We ran DFT (r2SCAN) on C on Al's site next to interstitial O in α-Al2O3 (R-3c) (charge +2, C1 symmetry, atom: the defect's O, with 1 O and 1 C as neighbours) and found that its ∠O–O–C is 113 degrees.